First-principles data

| crystal | space group | method | Ga 4p orbital occupancy per atom | gallium 4p band centre (filled states only, Fermi level at zero) [eV] | Al 3p orbital occupancy per atom | aluminum 3p band centre (filled states only, Fermi level at zero) [eV] |
|---|---|---|---|---|---|---|
| Ca2InGa3Al4 | P-4m2 | DFT-r2SCAN | 2.6 | -3.31 | 2.2 | -3.77 |